First-principles data

Within DFT (r2SCAN), Nd2Ni2Ga [Immm] is found to have a calculated band gap of 0.00 eV.

InAlTe3 [No. 11] (lattice fixed to that of BiAlTe3) was studied in hybrid DFT (HSE06), where its calculated band gap equals 1.22 eV.

B8 BaO (initialized in the P63/mmc phase) was studied in HISS+SOC, where its calculated band gap equals 4.43 eV. In the lab, BaO (rocksalt, Fm-3m) shows a band gap of 4.0 eV.

Zr3SeTe5 [No. 156] was studied in HSE12, where its calculated band gap equals 0.00 eV.